Calculated properties

At the BEEF-vdW on rescaled rev-vdW-DF2 geometries level, outward migration of atomic carbon at the silicon-terminated (10-12) surface of NbSi2 (1.0 C atoms/nm², from its most stable site up to 2.15 Å deep to that on the surface) (remark: not checked against measurements; a host atom moved far off its site) shows an overall classical barrier height (ZPE excluded) of 0.61 eV.